LAK on r²SCAN geometries run on InGaZnO₄ (amorphous, low density, 4.75 g/cm³), O atom (bonded to 2 In and 2 Zn at 1.99 to 2.31 Å), undefected host, quenched structure no. 3 (remark: such values missed their lab check; a learned potential made the glass) finished: C_Q(¹⁷O) = 2.24 MHz